DFT results

| Crystal | Space group | Method | Result |
|---|---|---|---|
| Ti6Sn2C | Fm-3m, cubic | DFT (r2SCAN) | Ti 3d orbital occupancy per atom 2.9; titanium 3d band centre (filled states only, Fermi level at zero) -1.59 eV; Sn 5s orbital occupancy per atom 1.4; tin 5s band centre (filled states only, Fermi level at zero) -8.41 eV; Sn 5p orbital occupancy per atom 3.3; tin 5p band centre (filled states only, Fermi level at zero) -3.16 eV |
| LiV3O6(TeO3)2 | P-1, triclinic | DFT (r2SCAN) | V 3d orbital occupancy per atom 2.9; mean energy of the filled vanadium 3d states measured from the valence band edge -3.50 eV; Te 5s orbital occupancy per atom 1.4; mean energy of the filled tellurium 5s states measured from the valence band edge -7.79 eV; Te 5p orbital occupancy per atom 1.8; mean energy of the filled tellurium 5p states measured from the valence band edge -4.25 eV |
| HfZrTiPd4As4 | Pm, monoclinic | DFT (r2SCAN) | Hf 5d orbital occupancy per atom 2.9; hafnium 5d band centre (filled states only, Fermi level at zero) -3.15 eV; Zr 4d orbital occupancy per atom 3.1; zirconium 4d band centre (filled states only, Fermi level at zero) -2.96 eV; Ti 3d orbital occupancy per atom 2.9; titanium 3d band centre (filled states only, Fermi level at zero) -2.20 eV |
| Ba2GaRuO6 | Fm-3m, cubic | DFT (r2SCAN) | Ba 5p orbital occupancy per atom 5.9; mean energy of the filled barium 5p states measured from the valence band edge -10.57 eV; Ga 4s orbital occupancy per atom 0.5; mean energy of the filled gallium 4s states measured from the valence band edge -7.13 eV; Ga 4p orbital occupancy per atom 0.7; mean energy of the filled gallium 4p states measured from the valence band edge -4.82 eV |
| VP4O12 | C2/c, monoclinic | r²SCAN+U | V 3d orbital occupancy per atom 2.9; mean energy of the filled vanadium 3d states measured from the valence band edge -3.64 eV; P 3p orbital occupancy per atom 1.1; mean energy of the filled phosphorus 3p states measured from the valence band edge -6.36 eV; O 2p orbital occupancy per atom 4.9; mean energy of the filled oxygen 2p states measured from the valence band edge -3.86 eV |
| C20H15NO3 | P-1, triclinic | r²SCAN+rVV10 | N 2p orbital occupancy per atom 3.6; mean energy of the filled nitrogen 2p states measured from the valence band edge -4.27 eV |
| C16H15NO4 | P-1 | r²SCAN+rVV10 | N 2p orbital occupancy per atom 3.5; mean energy of the filled nitrogen 2p states measured from the valence band edge -4.32 eV |
| U4Os7Ge6 | Im-3m | DFT (r2SCAN) | U 6d orbital occupancy per atom 2.9; uranium 6d band centre (filled states only, Fermi level at zero) -3.93 eV; U 5f orbital occupancy per atom 3.0; uranium 5f band centre (filled states only, Fermi level at zero) -1.02 eV; Os 5d orbital occupancy per atom 6.9; osmium 5d band centre (filled states only, Fermi level at zero) -2.98 eV |
| LaZn2Al | Amm2, orthorhombic | DFT (r2SCAN) | La 5d orbital occupancy per atom 2.8; lanthanum 5d band centre (filled states only, Fermi level at zero) -2.24 eV; La 4f orbital occupancy per atom 0.2; lanthanum 4f band centre (filled states only, Fermi level at zero) -1.53 eV; Zn 3d orbital occupancy per atom 9.9; zinc 3d band centre (filled states only, Fermi level at zero) -7.46 eV |
| HfTi2Ni2Pd2As4 | Pm, monoclinic | DFT (r2SCAN) | Pd 4d orbital occupancy per atom 9.2; palladium 4d band centre (filled states only, Fermi level at zero) -3.79 eV; As 4s orbital occupancy per atom 1.6; arsenic 4s band centre (filled states only, Fermi level at zero) -12.19 eV; As 4p orbital occupancy per atom 3.8; arsenic 4p band centre (filled states only, Fermi level at zero) -4.35 eV |
| La2CuAs3O | Pnma, orthorhombic | DFT (r2SCAN) | As 4s orbital occupancy per atom 1.6; arsenic 4s band centre (filled states only, Fermi level at zero) -10.83 eV; As 4p orbital occupancy per atom 3.5; arsenic 4p band centre (filled states only, Fermi level at zero) -2.96 eV; O 2p orbital occupancy per atom 4.7; oxygen 2p band centre (filled states only, Fermi level at zero) -4.41 eV |
| LaCoIr2Ga4 | R-3m, rhombohedral | DFT (r2SCAN) | La 5d orbital occupancy per atom 2.1; lanthanum 5d band centre (filled states only, Fermi level at zero) -2.11 eV; La 4f orbital occupancy per atom 0.1; lanthanum 4f band centre (filled states only, Fermi level at zero) -1.56 eV; Co 3d orbital occupancy per atom 7.9; cobalt 3d band centre (filled states only, Fermi level at zero) -1.86 eV |
| Ag2ZnCoF6 | P21/c, monoclinic | r²SCAN+U | F 2p orbital occupancy per atom 5.7; mean energy of the filled fluorine 2p states measured from the valence band edge -4.00 eV |
| RbWSbO6 | Ima2, orthorhombic | DFT (r2SCAN) | Sb 5p orbital occupancy per atom 1.0; mean energy of the filled antimony 5p states measured from the valence band edge -4.73 eV; O 2p orbital occupancy per atom 5.0; mean energy of the filled oxygen 2p states measured from the valence band edge -2.26 eV |
| FePuF6 | P-1 | r²SCAN+U | F 2p orbital occupancy per atom 5.6; mean energy of the filled fluorine 2p states measured from the valence band edge -5.17 eV |
| AgTeO4 | P2/m, monoclinic | r²SCAN+rVV10 | Ag 4d orbital occupancy per atom 9.3; mean energy of the filled silver 4d states measured from the valence band edge -2.99 eV; Te 5s orbital occupancy per atom 0.8; mean energy of the filled tellurium 5s states measured from the valence band edge -10.81 eV; Te 5p orbital occupancy per atom 1.3; mean energy of the filled tellurium 5p states measured from the valence band edge -6.46 eV |